1. (10-10)-oriented Ge3 Si1 surface in P6_3mc, 6.8-Å-thick slab passivated with hydrogen: DFT (LDA) computed min. direct gap 1.038 eV
2. (11-20)-oriented Al1 As2 Ga1 surface in P3m1, film 8.0 angstroms in thickness: HSE06@PBE computed min. direct gap 2.327 eV
3. (110)-oriented N3 Sc2 Y1 surface in I4/mmm, film 6.9 angstroms in thickness: DFT-HSE06 computed min. direct gap 1.114 eV
4. Bi2 In1 Sb1 Te6 in Pm, nanosheet, 2 ML: r2SCAN+D3(BJ) computed min. direct gap 0.722 eV
5. (100)-oriented Al1 Ga2 N1 P2 surface in Imm2, film 5.5 angstroms in thickness: PBE0@PBE computed min. direct gap 1.786 eV
6. (0001)-oriented rhombohedral lanthanum oxyfluoride surface, film 13.4 angstroms in thickness: HSE06@PBE computed min. direct gap 6.325 eV
7. (010)-oriented Ge2 Se1 Te1 surface in Cm, film 6.1 angstroms in thickness: DFT-PBEsol computed min. direct gap 0.753 eV
8. Cd2STe in P3m1, (11-20) surface, 8.6 Å film: DFT-HSE06 computed min. direct gap 2.474 eV